Calculated properties

[ωB97M-V//ωB97X-D3(BJ)] gas-phase ion-pair formation e⁻ + MnCp(CO)2(N2) → MnCp(CO)(N2)⁻ + CO⁺ + e⁻ (remark: not checked against measurements; the double hybrid and the other functionals disagree; spin-contaminated): reaction threshold energy from thermochemistry at 0 K = 15.07 eV
[ωB97M-V//ωB97X-D3(BJ)] the gas-phase dissociative electron attachment e⁻ + NbCl4(OiPr) → NbCl3(OiPr) + Cl⁻ (remark: not checked against measurements): reaction threshold energy from thermochemistry at 0 K = -0.53 eV
[PBE0-D3(BJ)//ωB97X-D3(BJ)] gas-phase dissociative ionization e⁻ + Sc(NH2)(NEtMe)2 → Sc(NEtMe)2 + NH2⁺ + 2 e⁻ (remark: not checked against measurements): reaction threshold energy from thermochemistry at 0 K = 15.26 eV
[B2GP-PLYP-D3(BJ)//ωB97X-D3(BJ)] the gas-phase ion-pair formation e⁻ + PH(NEtMe)2 → PH(NEtMe)⁻ + NEtMe⁺ (rearranged) + e⁻ (remark: not checked against measurements): reaction threshold energy from thermochemistry at 0 K = 7.32 eV
[B2GP-PLYP-D3(BJ)//ωB97X-D3(BJ)] gas-phase dissociative ionization e⁻ + La(NEtMe)2(OH) → La(NEtMe)2⁺ (rearranged) + OH + 2 e⁻ (remark: not checked against measurements): reaction threshold energy from thermochemistry at 0 K = 9.63 eV
[ωB97M-V//ωB97X-D3(BJ)] gas-phase ion-pair formation e⁻ + ScEt2(OH) → ScEt(OH)⁺ + C2H5⁻ + e⁻ (remark: not checked against measurements): reaction threshold energy from thermochemistry at 0 K = 8.65 eV
[ωB97M-V//ωB97X-D3(BJ)] gas-phase dissociative ionization e⁻ + W(CO)5(SMe2) → W(CO)4(SMe2) + CO⁺ + 2 e⁻ (remark: not checked against measurements): reaction threshold energy from thermochemistry at 0 K = 15.95 eV
[PBE0-D3(BJ)//ωB97X-D3(BJ)] gas-phase ion-pair formation e⁻ + Pt(MeCp)Me2(NH2) → PtMe2(NH2)⁺ + MeCp⁻ + e⁻ (remark: not checked against measurements): reaction threshold energy from thermochemistry at 0 K = 8.22 eV
[ωB97M-V//ωB97X-D3(BJ)] gas-phase dissociative ionization e⁻ + Cu(MeCp)2 → Cu(MeCp) + MeCp⁺ + 2 e⁻ (remark: not checked against measurements; a ground state's spin is unsure): reaction threshold energy from thermochemistry at 0 K = 9.97 eV
[r2SCAN-D4//ωB97X-D3(BJ)] gas-phase dissociative electron attachment e⁻ + BH(tBu)2 → B(tBu)2⁻ + H (remark: not checked against measurements; a ground state's spin is unsure): reaction threshold energy from thermochemistry at 0 K = 4.28 eV
[ωB97M-V//ωB97X-D3(BJ)] gas-phase ion-pair formation e⁻ + LaH(OiPr)2 → LaH(OiPr)⁺ + OiPr⁻ + e⁻ (remark: not checked against measurements): reaction threshold energy from thermochemistry at 0 K = 8.19 eV
[PBE0-D3(BJ)//ωB97X-D3(BJ)] the gas-phase dissociative electron attachment e⁻ + WCl5(py) → WCl5⁻ + pyridine, py: pyridine (remark: not checked against measurements): reaction threshold energy from thermochemistry at 0 K = -1.99 eV
[B2GP-PLYP-D3(BJ)//ωB97X-D3(BJ)] the gas-phase dissociative ionization e⁻ + La(NH2)(OEt)2 → La(OEt)2 + NH2⁺ + 2 e⁻ (remark: not checked against measurements): reaction threshold energy from thermochemistry at 0 K = 14.87 eV
[ωB97M-V//ωB97X-D3(BJ)] gas-phase dissociative ionization e⁻ + TaCl3(OiPr)2 → TaCl2(OiPr)2 + Cl⁺ + 2 e⁻ (remark: not checked against measurements): reaction threshold energy from thermochemistry at 0 K = 17.14 eV
[CCSD(T)//ωB97X-D3(BJ)] gas-phase dissociative electron attachment e⁻ + Ni(MeCp)(OH) → Ni(OH)⁻ + MeCp (remark: not checked against measurements; a ground state's spin is unsure): reaction threshold energy from thermochemistry at 0 K = 2.81 eV
[B2GP-PLYP-D3(BJ)//ωB97X-D3(BJ)] gas-phase CO⁺ formation via e⁻ + Mn(SiH3)(CO)5 → Mn(SiH3)(CO)4 + CO⁺ + 2e⁻ (remark: not checked against measurements): reaction threshold energy from thermochemistry at 0 K = 16.41 eV
[ωB97M-V//ωB97X-D3(BJ)] gas-phase dissociative ionization e⁻ + LaCl3(NMe3) → LaCl3⁺ + NMe3 + 2 e⁻ (remark: not checked against measurements): reaction threshold energy from thermochemistry at 0 K = 11.62 eV
[CCSD(T)//ωB97X-D3(BJ)] the gas-phase ion-pair formation e⁻ + Y(iPr)Cl2 → Y(iPr)Cl⁺ + Cl⁻ + e⁻ (remark: not checked against measurements): reaction threshold energy from thermochemistry at 0 K = 7.52 eV
[CCSD(T)//ωB97X-D3(BJ)] gas-phase dissociative electron attachment e⁻ + GeCl3(NHMe) → GeCl3 + NHMe⁻ (remark: not checked against measurements): reaction threshold energy from thermochemistry at 0 K = 3.02 eV
[B2GP-PLYP-D3(BJ)//ωB97X-D3(BJ)] the gas-phase dissociative ionization e⁻ + Ga(OH)(Me-amd)2 → Ga(Me-amd)2 + OH⁺ + 2 e⁻, Me-amd: N,N'-dimethylacetamidinato (remark: not checked against measurements): reaction threshold energy from thermochemistry at 0 K = 17.57 eV
[CCSD(T)//ωB97X-D3(BJ)] gas-phase dissociative ionization e⁻ + IrCp(CO) → Ir(CO)⁺ + Cp + 2 e⁻ (remark: not checked against measurements; a large triples correction; a ground state's spin is unsure): reaction threshold energy from thermochemistry at 0 K = 11.87 eV
[r2SCAN-D4//ωB97X-D3(BJ)] gas-phase dissociative electron attachment e⁻ + ScH(NEtMe)2 → Sc(NEtMe)2 + H⁻ (remark: not checked against measurements): reaction threshold energy from thermochemistry at 0 K = 2.39 eV
[B2GP-PLYP-D3(BJ)//ωB97X-D3(BJ)] neutral Cl atom loss from gas-phase NbCl5(thf) on electron-impact ionization, e⁻ + NbCl5(thf) → NbCl4(thf)⁺ + Cl + 2 e⁻, thf: tetrahydrofuran (remark: not checked against measurements): reaction threshold energy from thermochemistry at 0 K = 9.97 eV
[PBE0-D3(BJ)//ωB97X-D3(BJ)] gas-phase dissociative electron attachment e⁻ + Hf(allyl)(NMe2)3 → Hf(NMe2)3 + allyl⁻ (remark: not checked against measurements): reaction threshold energy from thermochemistry at 0 K = 2.46 eV